Simulation summary

Task: estimate the MACE-MPA-0 (machine-learned potential) result for a (11-20)-oriented surface of ScCu2InO4 (P-3m1, #164) (4.8 Å thick).
Answer: surface energy 0.98 J/m²

Task: estimate the DFT-PBE result for the (101) surface of PdPb2 (I4/mcm) (11.3 Å film).
Answer: work function 3.98 eV

Q: What does DFT (r2SCAN) give for Si substituting for Al (next to 3 As and 1 Sb) in GaAl4As3Sb2 (Cm) (1 in 12)?
A: The substitution energy is 2.07 eV.

Task: estimate the DFT-PBEsol result for a neutral vacant Ti site in Ti2AlN (Cmcm, #63) ((10-10) biaxial strain ε = -0.5% (indexed on the ordered crystal's axes), 32 atoms per cell).
Answer: density of states within about 0.4 eV of the Fermi level 0.437 states/eV per atom

Task: estimate the DFT-PBE result for Al incorporated on the Si sublattice in Co3NiSi8 (Pm-3m, #221) (site fraction 1/16).
Answer: substitution energy 0.04 eV

Q: What does DFT (r2SCAN) give for a (1 1 0)-oriented surface of L10 PdPt (17.5 Å thick)?
A: The work function is 5.41 eV.

Task: estimate the vdW-DF-C09 result for a neutral vacant Zr site in ordered Zr0.5Ti0.5S2 (P-3m1, #164) (relative to the pure elements, supercell of 24 atoms).
Answer: defect formation energy 8.75 eV

Task: estimate the DFT-PBE result for a neutral vacant Mo site in W2MoCrN4 (P3m1, #156) (supercell of 32 atoms) (remark: doubtful).
Answer: density of states within about 0.4 eV of the Fermi level 0.452 states/eV per atom, spin polarisation near the Fermi level 6.53 %, net spin moment of the cell 0.607 μB and largest spin moment on one atom 2.165 μB